Calculated properties

| Formula | Symmetry | Case | Functional | Lattice thermal conductivity in its best direction at 300 K by the Boltzmann equation in r2SCAN [W/(m K)] | Mean lattice thermal conductivity with one isotope of each element at 300 K by the Boltzmann equation in r2SCAN [W/(m K)] | Share of the heat-carrying phonons' scattering that is by four-phonon collisions at 300 K by the Boltzmann equation in r2SCAN [%] | Free path beyond which half of the heat is carried at 300 K by the Boltzmann equation in r2SCAN [nm] | Lattice thermal conductivity along a at 300 K by the Boltzmann equation in r2SCAN [W/(m K)] | Lattice thermal conductivity along b at 300 K by the Boltzmann equation in r2SCAN [W/(m K)] |
|---|---|---|---|---|---|---|---|---|---|
| ZrSn2O6 | Cmmm | temperature: 300 | DFT (r2SCAN) | 37.08 | 27.95 | 4.0 | 64.4 | 22.27 | 21.96 |